Q: What does DFT-r2SCAN give for a pair made of Hf replacing Si and a Si-site vacancy in α-quartz silica (charge 0)?
A: The net Bader charge of one oxygen atom located 3.9 Å from the centre of the defect is -1.61 e and the net Bader charge of one silicon atom located 4.0 Å from the centre of the defect is 3.23 e.